Computed values

Crystal; Case; Method; Remark; Harmonic vibrational frequency [cm-1]
otherwise H-covered Si(001)-2×1; "gain peak (mostly the Ge-H stretch of GeH bonded to three Si) in the infrared difference spectrum (after less before, reacting groups only, field normal to the surface, 20 cm-1 line width) of the step Cl* + H* → HCl(g) (with one atom from each of two neighbouring top atoms that aren't dimerised (SiH-Cl and GeH-H); each site atom also has an outer H), 2.4 nm² cell"; r2SCAN+rVV10; the product may have lower forms; 2070
SiO2(101) (α-cristobalite, 4.9 single silanols/nm²); gain peak (mostly the bend of NH bonded to Hf and N) in the infrared difference spectrum (after less before, reacting groups only, field normal to the surface, 20 cm-1 line width) of the step O-HfCl3* + N2H4 → O-HfCl2(NHNH2)* + HCl (earlier: HfCl4 binds at O-H and loses Cl as HCl), 1.6 nm² cell; r2SCAN+rVV10; "such values missed their lab check in r2SCAN+rVV10; the product may have lower forms"; 1349